According to DD-PBE0, a V_O+2H complex in a-InGaO (In:Ga = 1:1) (n-type limit (EF at the CBM), references ½O2 and ½H2) (remark: a learned potential made the glass; not checked against measurements) has a σ(E_f) over sites, q = +2 of 0.34 eV and a σ(E_f) over sites, q = 0 of 0.24 eV.
According to HSE06 (relaxed in HSE06), V_O in a-Ga-Zn-O (Ga:Zn = 2:1) (Fermi energy at EC, chemical potential set by ½O2) (remark: a learned potential made the glass; not checked against measurements) has a σ(E_f) over sites, q = +2 of 0.70 eV and a σ(E_f) over sites, q = 0 of 0.33 eV.
According to HISS, a single F-for-O substitution in an amorphous InGaZnO4 model obtained by cooling at 3 K ps⁻¹ (n-type limit (EF at the CBM), references ½F2 and ½O2) (remark: a learned potential made the glass; not checked against measurements; some sites trap no further electrons; some of its traps are shallow in r2SCAN, and may ionise in a larger cell) has a σ(E_f) over sites, q = -1 of 0.57 eV.
At the HSE level, nitrogen incorporated in place of oxygen in an amorphous oxide of In, Ga and Zn in the atomic ratio 1:1:4 (n-type limit (EF at the CBM), references ½N2 and ½O2) (remark: a learned potential made the glass; not checked against measurements, and a related check on crystals missed; a single hole may be bound too weakly) shows a σ(E_f) over sites, q = 0 of 0.18 eV.
According to r²SCAN, nitrogen incorporated in place of oxygen in an amorphous oxide of In, Ga and Zn in the atomic ratio 4:2:3 (n-type limit (EF at the CBM), references ½N2 and ½O2) (remark: a learned potential made the glass; not checked against measurements, and a related check on crystals missed) has a σ(E_f) over sites, q = +1 of 0.31 eV and a σ(E_f) over sites, q = -1 of 0.33 eV.
According to HISS, fluorine incorporated in place of oxygen in an amorphous oxide of In, Ga and Zn in the atomic ratio 2:1:1 (n-type limit (EF at the CBM), references ½F2 and ½O2) (remark: a learned potential made the glass; not checked against measurements; some sites trap no further electrons) has a σ(E_f) over sites, q = +1 of 0.44 eV.
At the DD-PBE0 level, Cl_i in a-In-Zn-O (In:Zn = 1:3) (Fermi energy at EC, chemical potential set by ½Cl2) (remark: a learned potential made the glass; not checked against measurements) shows a σ(E_f) over sites, q = -1 of 0.21 eV.
At the HSE06 (relaxed in HSE06) level, V_O in a-In-Ga-O (In:Ga = 2:1) (Fermi energy at EC, chemical potential set by ½O2) (remark: a learned potential made the glass; not checked against measurements) shows a σ(E_f) over sites, q = +2 of 0.65 eV.
According to HSE06 (relaxed in HSE06), an O vacancy holding one H in amorphous In-Ga-Zn oxide (In:Ga:Zn = 3:1:2) (Fermi level at the conduction band minimum, against ½O2 and ½H2) (remark: a learned potential made the glass; not checked against measurements; some of its traps are shallow in r2SCAN, and may ionise in a larger cell) has a σ(E_f) over sites, q = -1 of 0.53 eV.
At the HISS level, an O vacancy in amorphous In-Zn oxide (In:Zn = 1:5) (Fermi level at the conduction band minimum, against ½O2) (remark: a learned potential made the glass; not checked against measurements) shows a σ(E_f) over sites, q = +2 of 0.66 eV.
According to r²SCAN, a-In2O3:H_i (Fermi energy at EC, chemical potential set by ½H2) (remark: a learned potential made the glass; not checked against measurements) has a σ(E_f) over sites, q = +1 of 0.25 eV and an RMS deviation of the formation energy from its site average (q = -1, q = -1 limited to hydride configurations) of 0.29 eV.
According to HISS, an O vacancy holding one H in amorphous In-Ga-Zn oxide (In:Ga:Zn = 2:1:2) (Fermi level at the conduction band minimum, against ½O2 and ½H2) (remark: a learned potential made the glass; not checked against measurements; some of its traps are shallow in r2SCAN, and may ionise in a larger cell) has a σ(E_f) over sites, q = -1 of 0.53 eV.